Within DFT (PBEsol), the (11-20) surface plane of TaNbCN (R3m, rhombohedral) (9.4 Å slab) is found to have an average nearest-neighbor distance ⟨dNN⟩ of 2.101 Å, an extent of the slab's atomic coordinates along the surface normal of 7.794 Å and a minimum atomic pair distance r_min of 2.031 Å.
Within DFT (PBE), the (101) surface of RuNiSi4 (P4/mmm) (6.4 Å film) is found to have an average nearest-neighbor distance ⟨dNN⟩ of 2.330 Å, an extent of the slab's atomic coordinates along the surface normal of 4.511 Å and a minimum atomic pair distance r_min of 2.273 Å.
Within DFT (PBE), a (010) surface slab of IrNiSi2 (thickness: approx. 12 Å, indexing: ordered cell, substitution: Co for outermost Ir) is found to have an average nearest-neighbor distance ⟨dNN⟩ of 2.300 Å, a z_max − z_min of the atomic positions of 10.44 Å and a substituent–host NN distance in the slab of 2.238 Å.
The (100) surface plane of β-tin-type indium antimonide (I-4m2, tetragonal) (5.8 Å slab) was studied in DFT (PBEsol), where its average nearest-neighbor distance ⟨dNN⟩ equals 3.054 Å, its extent of the slab's atomic coordinates along the surface normal equals 3.608 Å and its minimum atomic pair distance r_min equals 3.054 Å.
The (11-20) surface of TlGaPAs (P3m1) (8.2 Å film) was studied in DFT (PBEsol), where its average nearest-neighbor distance ⟨dNN⟩ equals 2.440 Å, its extent of the slab's atomic coordinates along the surface normal equals 7.170 Å and its minimum atomic pair distance r_min equals 2.333 Å.
The (110) surface of In3AsP2 (P4mm) (8.5 Å film) was studied in DFT (PBE), where its average nearest-neighbor distance ⟨dNN⟩ equals 2.592 Å, its extent of the slab's atomic coordinates along the surface normal equals 5.843 Å and its minimum atomic pair distance r_min equals 2.338 Å.
Within DFT (PBEsol), the (100) surface plane of Fe3Ni2 (C2/m, monoclinic) (5.7 Å slab) is found to have an average nearest-neighbor distance ⟨dNN⟩ of 2.329 Å, an extent of the slab's atomic coordinates along the surface normal of 4.324 Å and a minimum atomic pair distance r_min of 2.278 Å.
The (010) surface plane of ordered Cs0.8Rb0.2F (C2/m, monoclinic) (6.4 Å slab) was studied in DFT (PBE), where its average nearest-neighbor distance ⟨dNN⟩ equals 2.876 Å, its extent of the slab's atomic coordinates along the surface normal equals 4.155 Å and its minimum atomic pair distance r_min equals 2.804 Å.
Within DFT (PBEsol), the (100) surface of α-ThSi2-type LaSi2 (I41/amd) (4.3 Å film) is found to have an average nearest-neighbor distance ⟨dNN⟩ of 2.555 Å, an extent of the slab's atomic coordinates along the surface normal of 2.676 Å and a minimum atomic pair distance r_min of 2.360 Å.
Within DFT (PBEsol), a nanosheet of CdTiBrCl5 is found to have an average nearest-neighbor distance ⟨dNN⟩ of 2.392 Å, a z_max − z_min of the atomic positions of 2.912 Å, a lattice parameter along the a axis of 6.441 Å, a b lattice parameter of 6.450 Å, an average distance from Cl to its 2 nearest neighbors of 2.484 Å and an average distance from Br to its 2 nearest neighbors of 2.610 Å.
The (10-10) surface plane of InGaS3 (R32, rhombohedral) (5.5 Å slab) was studied in DFT (PBEsol), where its average nearest-neighbor distance ⟨dNN⟩ equals 2.297 Å, its extent of the slab's atomic coordinates along the surface normal equals 6.548 Å and its minimum atomic pair distance r_min equals 2.144 Å.
The (010) surface plane of ordered HfSi0.5Sn0.5 (P21/m, monoclinic) (7.8 Å slab) was studied in DFT (PBEsol), where its average nearest-neighbor distance ⟨dNN⟩ equals 2.643 Å, its extent of the slab's atomic coordinates along the surface normal equals 6.624 Å and its minimum atomic pair distance r_min equals 2.396 Å.